First-principles data

| Crystal | Case | Functional | Remark | Quadrupole coupling C_Q of ¹⁷O [MHz] |
|---|---|---|---|---|
| a-In–Ga–Zn–O with cation ratio In:Ga:Zn = 4:1:1 | O atom (bonded to 2 In and 1 Zn at 1.93 to 2.12 Å), defect-free, melt-quenched sample 7 | LAK on r2SCAN geometries | such values missed their lab check; a learned potential made the glass | 3.42 |